MS0 gives AlAu₂Ti(110) surface (space group P4/mmm, no. 123) (slab thickness = 4.3 Å) (remark: doubtful) a density of states within about 0.2 eV of the Fermi level of 0.632 states/eV per atom and a spin polarisation near the Fermi level of -7.29 %.
r²SCAN+SOC gives Al₂ZnY₈(010) surface (space group C2/m, no. 12) (slab thickness = 7.6 Å) a density of states within about 0.2 eV of the Fermi level of 1.183 states/eV per atom.
LDA gives Rh₅ScMg₄ (space group P4/mmm, no. 123) (remark: doubtful) a density of states within about 0.2 eV of the Fermi level of 0.590 states/eV per atom.
LDA gives Cr₃Si₄ (space group I4/mmm, no. 139) a density of states within about 0.2 eV of the Fermi level of 0.392 states/eV per atom.
PBEsol predicts that AlCu₂Ba (space group Pmmn, no. 59) has a density of states within about 0.2 eV of the Fermi level of 0.603 states/eV per atom.
HSE06 predicts that Co₃Ti₂Si(101̄0) surface (space group P6₃/mmc, no. 194) (slab thickness = 4.1 Å) has a density of states within about 0.2 eV of the Fermi level of 0.522 states/eV per atom.
r²SCAN+rVV10 predicts that a free-standing 2D crystal of PdPtTe₃S (space group P3m1, no. 156) (N = 2 layers) (remark: doubtful: the average over energy may be far from the value at the Fermi level itself, and can even change the other way) has a density of states within about 0.2 eV of the Fermi level of 0.433 states/eV per atom.
optPBE-vdW gives ZnNi₄(100) surface (space group I4/m, no. 87) (slab thickness = 8.3 Å) a density of states within about 0.2 eV of the Fermi level of 1.416 states/eV per atom, a spin polarisation near the Fermi level of -63.50 % and a largest spin moment on one atom of 0.633 μB.
r²SCAN gives a (101) film of Mg5PdAg4 (about 13 Å thick ({510} on the underlying cubic axes), with Cu for the outermost Ag) a density of states within about 0.2 eV of the Fermi level of 0.308 states/eV per atom.
PBEsol predicts that SrMg2Y (space group P4/mmm) has a density of states within about 0.2 eV of the Fermi level of 1.064 states/eV per atom, a mean Fermi velocity of 2.628 10⁵ m/s, a shear modulus (Hill average) of 16.22 GPa, a Young's modulus (Hill average) of 41.15 GPa, an elastic constant C11 of 38.48 GPa and an elastic constant C12 of 26.80 GPa.
WC predicts that the (100) surface of PtAu (space group P4/nmm) (11.2 Å film) has a density of states within about 0.2 eV of the Fermi level of 0.837 states/eV per atom.
r²SCAN gives the (101) surface of Sc3Ru2Al (space group P4/mmm) (6.1 Å film) (remark: doubtful) a density of states within about 0.2 eV of the Fermi level of 0.761 states/eV per atom.
PBEsol gives Pt₆Ge₃Si(010) surface (space group Amm2, no. 38) (slab thickness = 7.0 Å) a density of states within about 0.2 eV of the Fermi level of 0.485 states/eV per atom.
HSE06 gives MoTi₅ (space group P1̄, no. 2) a density of states within about 0.2 eV of the Fermi level of 0.765 states/eV per atom.
LDA predicts that Ga₂Y₂Se(112̄0) surface (space group R3̄m, no. 166) (slab thickness = 8.2 Å) has a density of states within about 0.2 eV of the Fermi level of 0.551 states/eV per atom.
HSE06 predicts that the (11-20) surface of Au3Zn (space group P-6m2) (8.7 Å film) (remark: doubtful) has a density of states within about 0.2 eV of the Fermi level of 0.186 states/eV per atom.